- Ba6Ag5 (space group Immm), (001)-oriented surface: BEEF-vdW, on RPBE's structures (remark: relaxed again to a volume 10% larger than its try's) adsorption energy of H by BEEF-vdW -0.54 eV, adsorption energy of CO by BEEF-vdW -1.13 eV, adsorption energy of H less that of CO by BEEF-vdW 0.59 eV
- Ni3IrS8 (space group P-3m1), (0001)-oriented surface, slab: large: BEEF-vdW, on RPBE's structures adsorption energy of H by BEEF-vdW -0.08 eV, adsorption energy of S by BEEF-vdW 0.45 eV, adsorption energy of H less that of S by BEEF-vdW -0.54 eV
- L12 Pt3Al, (111)-oriented surface: BEEF-vdW, on RPBE's structures adsorption energy of H by BEEF-vdW -0.40 eV, adsorption energy of OH by BEEF-vdW -0.13 eV, adsorption energy of H less that of OH by BEEF-vdW -0.27 eV
- Ni2AsP (space group P21/c), (100) surface, slab: large: BEEF-vdW, on RPBE's structures adsorption energy of H by BEEF-vdW 0.41 eV, adsorption energy of S by BEEF-vdW -0.28 eV, adsorption energy of H less that of S by BEEF-vdW 0.69 eV